First-principles data

indium phosphide/In$_{0.75}$Ga$_{0.25}$As$_{0.0625}$P$_{0.9375}$ heterojunction grown on In$_{0.75}$Ga$_{0.25}$As$_{0.0625}$P$_{0.9375}$(001) by HSE06 with spin–orbit coupling → E$_c$(In$_{0.75}$Ga$_{0.25}$As$_{0.0625}$P$_{0.9375}$) - E$_c$(InP) 0.0444 eV, E$_v$(InP) - E$_v$(In$_{0.75}$Ga$_{0.25}$As$_{0.0625}$P$_{0.9375}$) 0.0302 eV, calculated bandgap of InP 1.41 eV, calculated bandgap of In$_{0.75}$Ga$_{0.25}$As$_{0.0625}$P$_{0.9375}$ 1.48 eV